Simulation summary

With GGA-PBEsol, we obtain for Li$_{3}$AsO$_{4}$ (space group P$\bar{4}$3n, cubic) (under biaxial strain of -1.5% in the (001) plane) a strong-absorption edge at α = 10 × 10⁴ cm⁻¹ of 4.784 eV, a power reflection coefficient at 589 nm of 9.052 %, a n at 589 nm of 1.861, an optical constant k at λ = 589 nm of 0.000, a n at 193 nm of 1.997 and an optical constant k at λ = 193 nm of 0.798.